Simulation summary

bare Si(100) p(2x2) slab with tilted dimers, recoil ejection of Si from the surface, kick along the outward normal to the Si atom, which has 3 Si-Si bonds to the surface and is outermost, 1.18 nm² cell at 0 K by r2SCAN molecular dynamics (remark: not checked against measurements) → estimated kinetic energy remaining in the outward motion of Si once free of the surface, given a recoil of 8.431 eV 0.73 eV, estimated kinetic energy remaining in the outward motion of Si once free of the surface, given a recoil of 9.17 eV 1.73 eV